Computed values

* Y4Si2O7S3 (space group I4_1/amd), v_{S} center, site 4a at 0 0.75 0.12: r2SCAN with HSE06 band edges (remark: further charges may be stable) free-to-bound emission linewidth at 300 K (hole capture in charge state +1) 0.56 eV
* Gd2SrO4 (space group Pnma), Gd–Sr antisite pair, charge: 0: r2SCAN antisite pair formation energy (nearby sites) 1.03 eV